compound, symmetry, method, result
CaIrPb, Pnma, r2SCAN, bulk modulus 87 GPa
BiCsF6Pb, P-1, r2SCAN, volume 19.2 Å³ per atom
AsKMn2S, Cmcm, r2SCAN, largest atomic moment 3.91 μB; magnetisation 0.00 T; lead of parallel spins over the best other order -493 meV per magnetic atom
F4MgSr, Cmc2_1, HSE06, net magnetic moment 0.00 μB per atom